First-principles data

[LDA] Hg₂Cd₂SiGeSe₈ (C2, monoclinic) (remark: doubtful: it includes the strain energy of another functional's geometry): formation enthalpy = -0.34 eV per atom
[TM] Ag₂Zr (I4/mmm, tetragonal) (remark: doubtful: it includes the strain energy of another functional's geometry): formation enthalpy = -0.04 eV per atom